{"compound": "InGaB2N3Sb", "space_group": "Cm", "method": "r2SCAN", "mean first-shell distance ⟨R⟩ for the N site [Å]": 1.666}